DFT results

crystal	space group	case	method	remark	result
Zn$_4$TeSe$_3$	P$\bar{4}$3m	In$_\text{Zn}$, sublattice concentration 1/16	DFT (PBEsol)	doubtful	net spin magnetic moment per cell 0.926 μ_B
orthorhombic strontium zirconium oxide	Pnma	F$_\text{O}$ (site 2 of 2), dopant: F, 4.17%	DFT-LDA	doubtful	net spin magnetic moment per cell 0.002 μ_B; largest local spin magnetic moment μ$_{spin}$ 0.000 μ_B